Calculated properties

r2SCAN on r2SCAN+rVV10 geometries predicts that a substrate-free ZrO₂ film with a thickness of 8 cation layers, cut parallel to the (101) plane of the polar Pca21 crystal (polar c axis, OH⁻ groups added to the positive face and H⁺ ions to the negative face, 2 of each per 37 Å² surface cell) (remark: not checked against measurements; includes the effect of the field from its faces' net charge; it may have no barrier to the lower form; only metastable) has a surface excess energy per unit area relative to the parent crystal and gaseous H₂O at 0 K, averaged over both sides of 0.985 J/m2, an energy with respect to the bulk monoclinic (P21/c) phase and isolated H₂O at 0 K of 335.1 meV per cation and a reaction energy relative to the bare film per pair of charges added to the surfaces, with uptake of H₂O (negative if favorable) of -2.119 eV.
r2SCAN+rVV10 predicts that a substrate-free HfO₂ film with a thickness of 6 cation layers, cut parallel to the (001) plane of the polar Pca21 crystal (polar axis c, with 2 × (OH⁻ added on the positive face and H⁺ added on the negative face) per 26 Å² cell, faces named by its polarization as cut) (remark: not checked against measurements; the film left that phase as it relaxed, and what it became depends on the search) has a surface excess energy per unit area relative to the parent crystal and gaseous H₂O at 0 K, averaged over both sides of 0.489 J/m2 and an energy with respect to the bulk monoclinic (P21/c) phase and isolated H₂O at 0 K of 178.0 meV per cation.
one-shot HSE06 on r2SCAN+rVV10 orbitals and geometries gives a substrate-free Hf₀.₅Zr₀.₅O₂ film with a thickness of 8 cation layers, cut parallel to the (011) plane of the polar Pca21 crystal (alternating hafnium and zirconium planes, polar c axis, oxygen replaced with chlorine in a 1:2 ratio, 1 O replaced for every 37 Å² of each face, faces designated by the polarization as cut) (remark: not checked against measurements; the film left that phase as it relaxed, and what it became depends on the search) an area-normalized excess energy ΔE/2A (average of both faces, relative to the crystal and free HCl and H₂O at 0 K) of 0.632 J/m2 and a ΔE vs. bulk m-phase (P21/c) and free HCl and H₂O at 0 K of 250.9 meV per cation.